{"formula": "NiRuSbO6", "sg": "P-31c, no. 163", "xc": "r2SCAN+U", "mean atomic volume [Å³/atom]": 11}
{"formula": "Hf2Zn3", "sg": "Cmcm, no. 63", "xc": "DFT-r2SCAN", "mean atomic volume [Å³/atom]": 17}